Simulation summary

LaY₂In₆ (10-10) surface (#191), slab thickness = 22.1 Å by PBEsol -> E_surf 0.78 J/m^2
vacancy-ordered double perovskite rubidium hexaiodopalladate (111) surface, slab thickness = 12.8 Å by PBEsol -> E_surf 0.08 J/m^2